Calculations on H at an interstitial site in amorphous InGaZnO$_{4}$ formed by cooling at 3 K/ps (q = +1, O–H group with O–Ga = 1.88 Å, O–Zn = 2.05, 2.21 Å, H···O = 1.58 Å to the next O) with r2SCAN (remark: a learned potential made the glass; this method's wavenumbers just missed their lab check) yield a harmonic O-H stretching frequency of 2802 1/cm, a d_O-H of 1.014 angstrom and a net charge on H by Bader partitioning of 0.62 e.